{"formula": "BaIr₂Si₂", "sg": "I4/mmm, no. 139", "xc": "DFT-r2SCAN", "resistivity at 300 K of a square wire 8 nm wide in r2SCAN [μΩ cm]": 25.9}
{"formula": "NH₄In₂I₃", "sg": "Cmm2, no. 35", "xc": "rev-vdW-DF2", "density [g/cm³]": 4.63}
{"formula": "Y₂Pa₂CH₃", "sg": "P3m1, no. 156", "xc": "DFT-r2SCAN", "density [g/cm³]": 8.63, "cohesive energy [eV/atom]": 4.92, "states at Fermi level [per eV per atom]": 0.61}
{"formula": "Ag₃TeS₃I", "sg": "R3m, no. 160", "xc": "DFT-HSE06", "calculated band gap [eV]": 1.9}
{"formula": "β-TeI", "sg": "C2/m", "xc": "r2SCAN+D4", "formation energy [eV per atom]": -0.1, "measured": "TeI (α, P-1): formation enthalpy -7.91 kJ/mol (298.15 K, e.m.f.)"}
{"formula": "tetragonal silver cadmium iodide", "sg": "I4̄2m, no. 121", "xc": "DD-r2SCANH with spin-orbit coupling", "calculated band gap [eV]": 3.3}
{"formula": "NaZn3BO5", "sg": "P1", "xc": "DFT-r2SCAN", "formation energy [eV per atom]": -1.9}
{"formula": "Ca3N2", "sg": "R-3c", "xc": "DFT-r2SCAN", "density [g/cm³]": 2.72, "energy above competing phases [meV/atom]": 17, "cohesive energy [eV/atom]": 4.10, "measured": "Ca3N2 (cubic, Ia-3): density 2.63 g/cm³ (X-ray)"}
{"formula": "PtAu", "sg": "R3̄m, no. 166", "xc": "phonons alone in r2SCAN, at 300 K", "mean free path of electrons at 300 K in r2SCAN [nm]": 26.8}
{"formula": "Li₂Mg₂S₃", "sg": "R3̄m, no. 166", "xc": "time-dependent LDA", "main peak of electron energy loss by TDDFT [eV]": 17.4}
{"formula": "HfNiGa", "sg": "P6̄2m, no. 189", "xc": "DFT-r2SCAN", "volume [Å³ per atom]": 15}
{"formula": "Hg₃ZrTe₂Br₆", "sg": "P2₁/c, no. 14", "xc": "r2SCAN+rVV10", "formation energy [eV per atom]": -0.9}
{"formula": "Zr₄Nb₅Al₃", "sg": "Amm2, no. 38", "xc": "DFT-PBEsol", "magnetic moment [μB per atom]": 0.0}
{"formula": "ScSBr", "sg": "Cmcm, no. 63", "xc": "r2SCAN with independent particles and HSE06's gap", "electronic permittivity by independent particles": 4.57, "Abbe number": 11.7, "spread of the onset of absorption between polarisations [eV]": 0.41, "absorption coefficient at 589 nm [per μm]": 0.00}
{"formula": "ZrNiPb", "sg": "F4̄3m, no. 216", "xc": "DFT-r2SCAN", "volume [Å³ per atom]": 20}
{"formula": "T2-MgAl2C2", "sg": "P-3m1", "xc": "DFT-r2SCAN", "mean mass of the heavier carrier [mₑ]": 0.64}